Calculations on H3O5Re (P-1) with r2SCAN+rVV10 yield a dNN(O–H) of 1.00 angstrom and a dNN(Re–O) of 1.71 angstrom.

Calculations on Hf5Mg (P-62m) with DFT-r2SCAN yield a dNN(Mg–Hf) of 3.12 angstrom and a closest Hf–Hf contact distance of 3.13 angstrom.

With DFT-r2SCAN, we obtain for Bi2Rh2Y (Pmmn) a dNN(Rh–Bi) of 2.85 angstrom and a dNN(Y–Rh) of 2.86 angstrom.

Calculations on PtIr2Ti3 (P4/mmm) with DFT-r2SCAN yield a dNN(Ti–Ir) of 2.66 angstrom and a dNN(Ti–Pt) of 2.80 angstrom.

Calculations on Pt3Pd2Ge2 (C2/m) with DFT-r2SCAN yield a dNN(Pt–Ge) of 2.51 angstrom and a dNN(Pd–Ge) of 2.54 angstrom.

Calculations on Ni3Au2Zn4 (C2/m) with DFT-r2SCAN yield a closest Zn–Zn contact distance of 2.45 angstrom, a dNN(Ni–Zn) of 2.55 angstrom and a dNN(Au–Zn) of 2.62 angstrom.

With DFT-r2SCAN, we obtain for Pd2Se3 (C2/m) a dNN(Pd–Se) of 2.37 angstrom.

Calculations on Ga3CuCa2Ge4 (P-4m2) with DFT-r2SCAN yield a dNN(Ga–Ge) of 2.45 angstrom, a dNN(Cu–Ge) of 2.56 angstrom and a dNN(Ca–Cu) of 3.26 angstrom.

Calculations on SrBa2PoO6 (R-3) with DFT-r2SCAN yield a dNN(Po–O) of 2.05 angstrom, a dNN(Sr–O) of 2.42 angstrom and a dNN(Ba–O) of 2.72 angstrom.

With DFT-r2SCAN, we obtain for NbAm3O6 (P2_1/c) a dNN(Nb–O) of 2.01 angstrom and a dNN(Am–O) of 2.35 angstrom.

Calculations on ZrHfMg (I4mm) with DFT-r2SCAN yield a closest Hf–Hf contact distance of 3.07 angstrom, a closest Mg–Mg contact distance of 3.07 angstrom and a closest Zr–Zr contact distance of 3.07 angstrom.

With DFT-r2SCAN, we obtain for ZrIr2Si2 (P4/nmm) a dNN(Ir–Si) of 2.30 angstrom and a dNN(Zr–Si) of 3.06 angstrom.

Calculations on ZrSc8N6 (R-3) with DFT-r2SCAN yield a dNN(Sc–N) of 2.17 angstrom and a dNN(Zr–N) of 2.30 angstrom.

With r2SCAN+rVV10, we obtain for Pu2CrRb3Se6 (C2/m) a dNN(Cr–Se) of 2.65 angstrom, a dNN(Pu–Se) of 2.91 angstrom and a dNN(Rb–Se) of 3.35 angstrom.

With DFT-r2SCAN, we obtain for In5Ag3Ba2 (Ibam) a dNN(Ag–In) of 2.80 angstrom and a dNN(Ba–In) of 3.63 angstrom.

With DFT-r2SCAN, we obtain for In3Zr2 (P4/m) a closest In–In contact distance of 2.99 angstrom and a dNN(Zr–In) of 2.99 angstrom.